Simulation summary

Sc2AsSe (R-3m) by r2SCAN meta-GGA => absorption of a small sphere in water (400 to 700 nm) 12 μm²/μm³, absorption of a small sphere in water (700 to 1350 nm) 17 μm²/μm³
europium(II,III) sulfide (No. 220) by r2SCAN meta-GGA => absorption of a small sphere in water (400 to 700 nm) 3.2 μm²/μm³, absorption of a small sphere in water (700 to 1350 nm) 10 μm²/μm³